First-principles data

Q: What does SevenNet-l3i5 (machine-learned potential) give for Ru2VO6 (ruthenium vanadium oxide) (Cmmm) (remark: doubtful: it relaxed to a cell whose proportions differ from the given one's by over 8%; without LO-TO splitting)?
A: The highest-frequency Γ mode without LO–TO splitting is 590 cm^-1.

Q: What does SCAN+rVV10 give for ScLiHfSe4 (scandium lithium hafnium selenide) (Imma) (remark: doubtful: it includes the strain energy of another functional's geometry)?
A: The ΔE_f is -1.7 eV per atom.

Task: estimate the PBEsol+DMFT result for WV3C2N2 (P-6m2).
Answer: calculated VBM–CBM gap 0.0 eV

Q: What does hybrid DFT (HSE06) give for barium magnesium tungstate (P4/mmm) (ordered P4/mmm structure with 67% unlike-atom pairs) (remark: doubtful: it includes the strain energy of another functional's geometry)?
A: The energy difference ΔE with respect to the Fm-3m ordered configuration is 103.6 meV/atom.

Task: estimate the HSE06+D3(BJ) result for C3H6N10Se3 (P1) (under an applied pressure of 2 GPa).
Answer: calculated VBM–CBM gap 0.8 eV

Q: What does DFT-PBEsol give for Sn2Mn3S3Se2 (R3m)?
A: The D_calc is 4.317 g/cm^3, the average nearest-neighbour interatomic distance is 2.452 angstrom, the a-axis length is 3.822 angstrom, the cell length c is 59.88 angstrom and the average nearest-neighbor distance at the 4-coordinate Mn site is 2.400 angstrom.

Task: estimate the DFT (r2SCAN) result for SrLa2HfO6 (strontium lanthanum hafnium oxide) (R-3).
Answer: C13 41.51 GPa, C33 149.6 GPa, C44 44.82 GPa, ν_VRH 0.277, polycrystalline longitudinal sound velocity 5.074 km s⁻¹ and v_t (polycrystal) 2.820 km s⁻¹

Task: estimate the WC result for LiNbTe2 (P63/mmc).
Answer: harmonic average of the effective mass of holes over crystal directions 0.847 m_0, Hill shear modulus 35.47 GPa, Hill-averaged Young's modulus 87.44 GPa, C11 110.5 GPa and C12 31.59 GPa

Q: What does DFT (r2SCAN) give for CoCu4In (F-43m) (-0.8% biaxial strain in the (001) plane) (remark: doubtful: the cells may be in different spin or electronic states, so their differences needn't come from the stated change)?
A: The cell volume per atom is 13 Å³/atom.

Q: What does GFN1-xTB (tight binding) give for ordered MoS0.5Se1.5 (Pmn21) (remark: doubtful: it relaxed to a cell whose proportions differ from the given one's by over 8%)?
A: The cell volume per atom is 20 Å³/atom.

Task: estimate the BEEF-vdW result for Al4NPAs2 (P-4m2).
Answer: bulk modulus B 86 GPa

Q: What does DFT (LDA) give for the Ag-Sn compound AgSn (R-3m)?
A: The ΔE_f is 0.1 eV per atom.

Q: What does DFT (r2SCAN) give for CuWS4 (copper tungsten sulfide) (P2/c)?
A: The a-axis length is 5.332 angstrom, the length of lattice vector b is 7.048 angstrom, the cell length c is 5.884 angstrom, the D_calc is 5.643 g/cm^3, the average nearest-neighbour interatomic distance is 2.292 angstrom and the lattice parameter β (conventional cell) is 91.37 °.

Q: What does PET-OMat-S (machine-learned potential) give for CoPtSe4 (cobalt platinum selenide) (P2/c) (remark: doubtful: it includes the strain energy of another functional's geometry)?
A: The energy difference ΔE with respect to the P2/m ordered configuration is -0.305 meV/atom.

Task: estimate the vdW-DF-cx result for the Ba-Zn-Bi compound BaZn2Bi2 (P-3m1).
Answer: density of electronic states g(E) within roughly 0.2 eV on either side of the Fermi level 0.086 states/eV per atom

Task: estimate the DFT (LDA) result for B19 MoPt (+3% (001) biaxial strain).
Answer: density of electronic states g(E) within roughly 0.2 eV on either side of the Fermi level 0.865 states/eV per atom and Fermi velocity averaged over the Fermi surface 3.265 10⁵ m/s